orthorhombic NaLiTa2O6 (Cmmm, orthorhombic) | DFT (PBE) (remark: doubtful: it includes the strain energy of another functional's geometry) | energy relative to the composition-weighted average of NaTaO3 and LiTaO3 in their P4/mbm forms 5.269 meV/atom